Simulation summary

InMe3 adsorbed on Ru(0001), with a full layer of H in fcc hollows, molecular adsorption, coverage 0.99 nm⁻² / r2SCAN+rVV10 (remark: not checked against measurements) / E_ads (negative for stable adsorption) -0.73 eV
HCl adsorbed on Cl-terminated Si(111), with one Cl on each top Si atom, molecular adsorption, coverage 0.87 nm⁻² / RPA@PBEsol//r2SCAN+rVV10 (remark: not checked against measurements) / E_ads (negative for stable adsorption) -0.11 eV
atomic H adsorbed on hydroxylated wurtzite ZnO(10-10), with 3.0 terminal OH, 3.0 bridging OH and 3.0 H2O per nm², coverage 0.75 per nm² / RPBE-D3//r2SCAN+rVV10 (remark: not checked against measurements; a self-trapped state could be lower; the gap nearly closes, so it's sensitive to the cell and method) / E_ads (negative for stable adsorption) -2.19 eV / adsorption energy with respect to 1/2 H2(g) 0.10 eV
cyclo-CH2CH2CH2CH2CH2 adsorbed on Mo(110) / rev-vdW-DF2 (remark: this method missed its lab check) / adsorption energy (negative values indicate binding) -0.56 eV / formation energy relative to CH4(g) and H2(g) 2.89 eV
adsorbed HI on amorphous Al2O3 at an OH coverage of 7.2 groups per nm², molecular adsorption, coverage 0.90 nm⁻² / rev-vdW-DF2//r2SCAN+rVV10 (remark: not checked against measurements; one small patch, and a learned potential made the glass; the surface is metastable, as it has a lower form; at best metastable, as a reacted form is lower in r2SCAN+rVV10) / E_ads (negative for stable adsorption) -0.42 eV
adsorbed GaCl3 on the hydroxylated (-111) surface of monoclinic HfO2, with 2.3 terminal and 2.3 bridging OH groups per nm², molecular adsorption, coverage 0.76 nm⁻² / r2SCAN+rVV10 (remark: not checked against measurements; counts from the monomer, though the vapour can be largely dimers) / E_ads (negative for stable adsorption) -2.71 eV
HfCl4 adsorbed on amorphous SiO2 with 4.1 OH per nm², coverage 0.69 per nm², intact / rev-vdW-DF2//r2SCAN+rVV10 (remark: the same calculation in r2SCAN+rVV10 missed its lab check; distant slab atoms move, so it may depend on the cell's size; one small patch, and a learned potential made the glass; the surface is metastable, as it has a lower form) / E_ads (negative for stable adsorption) -1.04 eV
Hf(NMe2)4 adsorbed on bare AlN(10-10), molecular adsorption, coverage 0.59 nm⁻² / ωB97M-V//r2SCAN+rVV10 (remark: not checked against measurements; partly dissociated, with a bond stretched by over 18%) / E_ads (negative for stable adsorption) -6.18 eV